crystal & symmetry & case & method & result \\
\hline
CaTi$_2$In$_4$ & I4/mmm, #139 & - & r²SCAN & density of states within about 0.4 eV of the Fermi level 0.776 states/eV per atom; shear modulus (Hill average) 43.77 GPa; Young's modulus (Hill average) 109.9 GPa; elastic constant C11 117.8 GPa; elastic constant C12 61.91 GPa; elastic constant C13 48.18 GPa \\
TaNb$_7$N$_5$ & Amm2, #38 & neutral H$_{\mathrm{i}}$, 26-atom supercell, referenced to the pure elements & PET-OMat-S (machine-learned potential) & formation energy -0.43 eV \\
SrYO & P$\bar{1}$, #2 & neutral V$_{\mathrm{Sr}}$ (12-fold site), 36-atom supercell, referenced to the pure elements & PBEsol & formation energy 1.07 eV \\
BaUTe$_4$ & C2/m, #12 & - & PBEsol & density of states within about 0.4 eV of the Fermi level 1.166 states/eV per atom; spin polarisation near the Fermi level 86.69 %; largest spin moment on one atom 2.053 μB \\